Calculated properties

1. TaN [P6̄m2], cleavage fracture along a (101̄0) sheet of B_i defects, WC-type, 1/4 B per primitive surface cell (2.95 per nm²), neutral, cleavage plane between layers spaced 1.70 Å, one side N-terminated, the other Ta-terminated: RPBE on rescaled r2SCAN geometries (remark: not checked against measurements; may be of another magnetic state; the clean faces are a reconstruction, which may need heat to form) relaxed ΔW_sep per B atom (bulk-to-surface E_seg, negative if embrittling) -2.61 eV, change in relaxed work of separation ΔW_sep/W_sep,0 relative to the pure crystal -41.5 %, relaxed cleavage energy (sum over both faces) 1.704 J m-2